Calculated properties

hydroxylated α-cristobalite SiO$_{2}$(101) (single silanols, 4.9 OH/nm²), band of the Si-O stretch of OH bonded to Si (mixed with the motion of the slab's own bonds; 3 modes per cell) at the reacting site after the step Y-O-H* + HfCl4 → Y-O-HfCl3* + HCl (earlier: YCp3 binds at O-H and loses Cp as CpH, then H2O replaces the grafted group's Cp with OH, releasing CpH (twice)), simulation cell of 1.6 nm²; r2SCAN+rVV10 (remark: one OH had gained or lost an atom beforehand, which the equation doesn't show; the product may have lower forms); mean length of the stretching bonds: 1.632 Å; Cartesian force constant between the bond's two atoms (along the bond): 26.1 eV/Å²; share of the named motion in the band: 61 %